First-principles data

Q: What does LC-ωPBE give for a Ge dangling bond backed by two Ge atoms and one Si atom near the interface of SiO$_{2}$ on Si$_{0.25}$Ge$_{0.75}$(001) at its own lattice constant (0.5 Å into the Si0.25Ge0.75 from interface 2, total charge 0, reaction: Ge• + H2O → Ge-OH + H) (remark: one path at one site in one model; the released atom ends up bonded, not free; an end point may not be fully relaxed; the path dips below its end; not checked against measurements)?
A: The energy of the final state relative to the neutral dangling bond alone and H2O in the gas is 1.66 eV.